Simulation summary

formula & space group & functional & Ni local moment [Bohr magnetons] & Fe local moment [Bohr magnetons] \\
\hline
monoclinic CaLaNiFeO$_6$ & Pc & r²SCAN+U & 1.44 & 3.18 \\